Computed values

CuV<sub>8</sub>O<sub>20</sub> (P2/m, no. 10) by DFT-r2SCAN → shear modulus G 25 GPa, elastic modulus 68 GPa
YFe<sub>5</sub>O<sub>8</sub> (F-43m, no. 216) by DFT-r2SCAN → magnetic moment 0.95 μ_B/atom
Ti<sub>2</sub>AuZnSb<sub>3</sub> (C2, no. 5) by r2SCAN+rVV10 → ΔE<sub>f</sub> -0.37 eV per atom
Mn2Ga3 (P4/mmm) by DFT-r2SCAN → shear modulus G 55 GPa, elastic modulus 133 GPa
Mg3Mn2N4 (Pnma) by DFT-r2SCAN → ΔE<sub>f</sub> -0.76 eV per atom
Sc<sub>3</sub>TiO<sub>2</sub>N<sub>2</sub> (R-3m, no. 166) by DFT-r2SCAN → bulk modulus B<sub>0</sub> 211 GPa
Pd<sub>7</sub>Pt<sub>6</sub>Cu<sub>19</sub> (P4/mmm, no. 123) by DFT-r2SCAN → calculated band gap 0.00 eV
hexagonal cadmium(II) telluride by r2SCAN+rVV10 → mass density 5.75 g/cm^3, energy relative to the most stable decomposition products -289 meV per atom, crystal binding energy relative to isolated atoms 2.41 eV per atom; vs experiment: density = 5.9 g/cm³ (wurtzite, 300 K); CdTe (F-43m): cohesive energy = 96 kcal/mol, or 2.08 eV per atom (four-coordinate structure)
Ba<sub>2</sub>HfSe<sub>4</sub> (Cmce, no. 64), without spin polarization by DFT-r2SCAN → volume 31.3 Å³/atom
Mn<sub>8</sub>Si (Cmcm, no. 63) by DFT-r2SCAN → largest site-resolved magnetic moment 3.63 Bohr magnetons, volume magnetization μ<sub>0M</sub> 0.31 T, magnitude of the spin polarization at the Fermi level 49 %
BaSnSb<sub>2</sub>S<sub>6</sub> (C2/c, no. 15) by DFT-r2SCAN → volume 28.2 Å³/atom
SrYGaTe<sub>4</sub> (C2/m, no. 12) by DFT-r2SCAN → mass density 4.97 g/cm^3, energy relative to the most stable decomposition products 19 meV per atom, crystal binding energy relative to isolated atoms 3.87 eV per atom
ScAs<sub>3</sub>S<sub>6</sub> (P1, no. 1) by r2SCAN+rVV10 → ΔE<sub>f</sub> -0.63 eV per atom
Ti<sub>3</sub>V<sub>2</sub>Mo<sub>3</sub>C<sub>8</sub> (P6<sub>3</sub>/mmc, no. 194) by DFT-r2SCAN → ΔE<sub>f</sub> -0.56 eV per atom
Co2N (P-4m2) by DFT-r2SCAN → ΔE<sub>f</sub> 0.24 eV per atom
Ba<sub>3</sub>SnO (P6<sub>3</sub>/mmc, no. 194) by r2SCAN+rVV10 → shear modulus G 23 GPa, elastic modulus 55 GPa
Ta(BF4)F4 (I-42m) by r2SCAN+rVV10 → volume 11.9 Å³/atom
Ni<sub>3</sub>FeV<sub>4</sub>Te<sub>8</sub> (Pm, no. 6) by r2SCAN+rVV10 → mass density 6.78 g/cm^3, energy relative to the most stable decomposition products 65 meV per atom, crystal binding energy relative to isolated atoms 4.09 eV per atom, DOS at E<sub>F</sub> 0.24 per eV per atom
CaCoC (P42/mmc), u: 6.6, j: 0.82, double counting: fixed, bands: pbesol, kelvin: 600 by PBEsol+DMFT at 600 K with U = 6.6 eV, J = 0.82 eV and a fixed double counting, paramagnetic → charge gap of the paramagnetic DMFT solution 0.0 eV, ratio of the DMFT effective mass to the band mass 4.50, Sommerfeld coefficient γ per formula unit from DMFT 33.7 mJ/(mol K²), maximum persistent local magnetic moment along one axis in the paramagnetic state (DMFT) 1.00 Bohr magnetons, maximum root-mean-square z component of the instantaneous local moment in DMFT 1.57 Bohr magnetons
Ag<sub>3</sub>PdGaO<sub>4</sub> (P-3m1, no. 164) by DFT-r2SCAN → ΔE<sub>f</sub> -0.77 eV per atom
Cu<sub>3</sub>NiO<sub>6</sub> (R3, no. 146) by r2SCAN+U → largest site-resolved magnetic moment 1.07 Bohr magnetons, volume magnetization μ<sub>0M</sub> 0.13 T, magnitude of the spin polarization at the Fermi level 100 %
CoNi<sub>2</sub>P (P-4, no. 81) by r2SCAN+rVV10 → ΔE<sub>f</sub> -0.38 eV per atom
Ta<sub>2</sub>VBi (P4/nmm, no. 129) by r2SCAN+rVV10 → volume 20.9 Å³/atom
pyrochlore Y<sub>2</sub>Mo<sub>2</sub>O<sub>7</sub> by DFT-r2SCAN → largest site-resolved magnetic moment 1.14 Bohr magnetons, volume magnetization μ<sub>0M</sub> 0.34 T, magnitude of the spin polarization at the Fermi level 100 %, energy gain of the FM state over the most stable alternative spin configuration 30.3 meV per magnetic atom
Pb3O2 (Pmmn) by r2SCAN+rVV10 → volume 22.0 Å³/atom
BiAlO<sub>3</sub> (Cm, no. 8) by r2SCAN+rVV10 (remark: with spin-orbit coupling) → energy relative to the most stable decomposition products 44 meV per atom
CrTi<sub>2</sub>O<sub>6</sub> (P-42<sub>1</sub>m, no. 113) by r2SCAN+U → shear modulus G 112 GPa, elastic modulus 290 GPa
LiMn<sub>4</sub>Ir<sub>2</sub>Pt<sub>4</sub>Cu (P4/mmm, no. 123) by DFT-r2SCAN → largest site-resolved magnetic moment 3.79 Bohr magnetons, volume magnetization μ<sub>0M</sub> 0.00 T, magnitude of the spin polarization at the Fermi level 0.00 %, energy gain of the FM state over the most stable alternative spin configuration -195 meV per magnetic atom
Na<sub>3</sub>AcBi<sub>2</sub>Se<sub>4</sub>S<sub>2</sub> (C2/m, no. 12) by DFT-r2SCAN → shear modulus G 22 GPa, elastic modulus 54 GPa
Gd2TaO5 (P21/c) by DFT-r2SCAN → volume 15.4 Å³/atom
Co<sub>3</sub>MnO<sub>4</sub> (Pmn2<sub>1</sub>, no. 31) by r2SCAN+U → largest site-resolved magnetic moment 3.96 Bohr magnetons, volume magnetization μ<sub>0M</sub> 0.48 T, energy gain of the FM state over the most stable alternative spin configuration -90 meV per magnetic atom
BaHfAl (Pmmm, no. 47) by DFT-r2SCAN → ΔE<sub>f</sub> -0.12 eV per atom